Computed values

We ran HSE06 on calcium copper oxide (CaCu6O8) (Fm-3m) (remark: the magnetic order is undecided) and found that its highest magnetic moment on any atom is 0.68 Bohr magnetons, its magnetization is 0.12 T and its ferromagnetic stabilization energy relative to the lowest competing magnetic order is -7 meV per magnetic atom.
When the (0001) surface of GaHf3N2 (P63/mmc) is calculated with RPBE (remark: on the Hf side of (0001), nearest to Hf), the dissociative adsorption barrier of gas-phase N2 (RPBE) is 0.02 eV.
We ran r2SCAN on the (112) surface of actinium gold silicide (AcAu3Si) (I4mm) and found that its Ead (intact H2O, r2SCAN) is -0.93 eV.
We ran r2SCANh on FeB2 (Pnma) and found that its magnetization M is 0.00 μB per atom.
When the (001) surface of NiMnV4O12 (P-1) is calculated with r2SCAN (remark: on (001), next to O and V), the kinetic barrier to dissociative adsorption of H2 gas with the r2SCAN meta-GGA is 0.867 eV, the r2SCAN transition-state energy for H2 dissociation is 0.87 eV and the H2 dissociated-state energy with the fragments next to each other (r2SCAN meta-GGA) is 0.57 eV.
When sodium thallium selenide (NaTl3Se4) (P2/c) is calculated with r2SCAN+rVV10, the bulk modulus K is 40 GPa.
When the (112) surface of Nb4ZnSi (P4/mcc) is calculated with r2SCAN, the work function is 4.09 eV.
When silver magnesium indium selenide (AgMg2InSe4) (Pmn2_1) is calculated with r2SCAN+rVV10, the shear modulus is 14 GPa and the Young's modulus is 39 GPa.